Simulation summary

Ga<sub>6</sub>TeSe<sub>2</sub>S<sub>3</sub>, sheet | HSE06 hybrid DFT (remark: doubtful: it includes the strain energy of another functional's geometry) | ΔE<sub>mix</sub> vs. isostructural 2D Ga<sub>2</sub>SeS and 2D Ga<sub>2</sub>TeS: -3.454 meV/atom
ordered GaTe<sub>0.125</sub>Se<sub>0.375</sub>S<sub>0.5</sub>, sheet | PET-OMAD-S (machine-learned potential) | ΔE<sub>mix</sub> vs. isostructural 2D Ga<sub>2</sub>SeS and 2D Ga<sub>2</sub>TeS: 2.924 meV/atom
ordered GaTe<sub>0.25</sub>Se<sub>0.25</sub>S<sub>0.5</sub>, sheet | DFT-LDA (remark: doubtful: the cell and its end members may not have kept one structure) | ΔE<sub>mix</sub> vs. isostructural 2D Ga<sub>2</sub>SeS and 2D Ga<sub>2</sub>TeS: -0.092 meV/atom